We ran DFT (r2SCAN) on an O atom (bonded to 1 In, 1 Ga and 1 Zn; 2.74 Å from the defect) at interstitial H (charge -1; as H on metal; nearest metals In at 1.8 Å, Zn at 2.0 Å, In at 2.2 Å, In at 2.7 Å and Zn at 2.8 Å) in InGaZnO4 in the amorphous state (remark: such values missed their lab check; a learned potential made the glass; usually not the lowest form at this charge) and found that its electric quadrupole coupling constant C_Q of the O-17 nucleus is 4.89 MHz and its EFG asymmetry parameter η is 0.28.
When an O atom (bonded to 4 In; 2.48 Å from the defect) at an O vacancy holding one H (charge -1; as H on metal; the missing O was bonded to 3 In; nearest metals In at 2.0 Å, In at 2.0 Å, In at 2.2 Å, In at 3.3 Å and In at 3.8 Å) in a-InZnO (In:Zn = 2:1) is calculated with DFT (r2SCAN) (remark: such values missed their lab check; a learned potential made the glass; the structure isn't a minimum in HSE06; it may ionize in a larger cell; metals trap two of the electrons, and in HSE06 such forms are almost never as stable as charge +1; includes a lasting rearrangement of the glass), the electric quadrupole coupling constant C_Q of the O-17 nucleus is 4.78 MHz and the EFG asymmetry parameter η is 0.57.